DFT results

| formula | case | functional | remark | result |
|---|---|---|---|---|
| near-interface Si vacancy at SiO2 on Si(001) (model 3) | 4.9 Å into the Si from interface 1, at a site bonded to 4 Si | TASK | one site in one model; a nearby site is lower; a lower state of another sort isn't counted; the same calculation in HSE06 missed its lab check | -1/-2 CTL with respect to the VBM of Si 0.52 eV |
| interstitial O near the interfaces of HfO2 on an interfacial SiO2 layer on Si(001) | 0.8 Å deep in the Si from interface 1, upper Si(001) surface facing SiO2, bonds to 2 Si at charge 0 vs. 2 Si at charge -2 | TASK | one site in one model; one charge is only metastable; the defect moves or rebonds away from this site; not converged with the cell's size; its depth differs with its charge; the same calculation in HSE06 missed its lab check | 0/-1 CTL with respect to the VBM of Si 5.42 eV; -1/-2 CTL with respect to the VBM of Si -3.68 eV |
| interstitial H near the Si2N2O/Si(001) interface | 5.6 Å into Si from interface 1, 2 Si bonds at q = +1, 1 Si bonds at q = -1 | HISS | one site in one model; its depth differs with its charge; the same calculation in HSE06 missed its lab check | +1/-1 CTL with respect to the VBM of Si 1.09 eV |